compound & symmetry & theory & wavelength of the reflectance dip [nm] & minimum reflectance of the dip [%] \\
\hline
Hf3Fe2Rh & P4/mmm & r2SCAN & 480 & 46 \\
Ag2In & Cmcm & r2SCAN & 610 & 62 \\